First-principles data

Y10Ge3Te3 in P-62m | DFT (r2SCAN) | d ln M/d ln V: 2.07 | bulk modulus of elasticity: 69.3 GPa